Simulation summary

| Crystal | Symmetry | System | Functional | Result |
|---|---|---|---|---|
| Co3NiSi8 | Cmmm | neutral Co vacancy (V_Co) (site 2 of 2), supercell of 24 atoms | LDA | near-Fermi-level density of states (DOS, window half-width ≈ 0.4 eV) 0.285 states/eV per atom |
| Ti2TaNbNi4Al8 | Fmm2 | - | r2SCAN | near-Fermi-level density of states (DOS, window half-width ≈ 0.4 eV) 0.681 states/eV per atom |
| Pt5InAs | P4/mmm | neutral antisite In on the As sublattice (In_As), supercell of 28 atoms | PBE | near-Fermi-level density of states (DOS, window half-width ≈ 0.4 eV) 0.306 states/eV per atom |
| BaIr2P2 | I4/mmm | - | r2SCAN | near-Fermi-level density of states (DOS, window half-width ≈ 0.4 eV) 0.434 states/eV per atom |
| CoCuGaAs | Pmn21 | Hg substitutional on Ga (Hg_Ga), 1/8 substitution | PBEsol | near-Fermi-level density of states (DOS, window half-width ≈ 0.4 eV) 0.451 states/eV per atom |
| pyrite-type silicon diphosphide | Pa-3 | - | PBE | near-Fermi-level density of states (DOS, window half-width ≈ 0.4 eV) 0.132 states/eV per atom |
| Zr2InC | P63/mmc | under -3% of biaxial strain in the (0001) plane (on the ordered crystal's own axes) | PBEsol | near-Fermi-level density of states (DOS, window half-width ≈ 0.4 eV) 0.400 states/eV per atom |
| BaSrRu2O6 | Amm2 | Cl substitutional on O (Cl_O) (site 2 of 4), 1/18 substitution | r2SCAN | near-Fermi-level density of states (DOS, window half-width ≈ 0.4 eV) 0.267 states/eV per atom; spin polarization around the Fermi energy -42.05 %; max. atomic spin moment m_s 1.105 μ_B |
| In2GaSb3 | P3m1 | neutral interstitial Cu atom (Cu_i), supercell of 24 atoms | PBEsol | near-Fermi-level density of states (DOS, window half-width ≈ 0.4 eV) 0.115 states/eV per atom |
| Pt4Pd4Te15S | P3m1 | - | PBE | near-Fermi-level density of states (DOS, window half-width ≈ 0.4 eV) 0.464 states/eV per atom |
| WGeSi | Amm2 | Ga substituting for Ge (next to 5 Ge and 5 W), 1 in 8 | PW91 | near-Fermi-level density of states (DOS, window half-width ≈ 0.4 eV) 0.217 states/eV per atom |
| ThGe2 | #65 | Ba dopant on a Th site, 10% Ba | PBEsol | near-Fermi-level density of states (DOS, window half-width ≈ 0.4 eV) 0.433 states/eV per atom |